Calculated properties

Task: estimate the DFT-LDA result for Zn- and Mo-codoped o-ZrO2 (Pca2₁), Zn at 6.25% and Mo at 6.25% of the cation sublattice (zero external stress, single Zr28Zn2Mo2O64 SQS cell, concerted ferroelectric switching by O migration across the cation layers via Pbcm) (remark: not checked against measurements).
Answer: ferroelectric switching energy barrier 109.1 meV per formula unit, end-point energy difference of the switching path (final minus initial) at fixed dopant arrangement 3.4 meV per formula unit and spontaneous polarization Ps (half the switched charge along c) 67.9 μC/cm2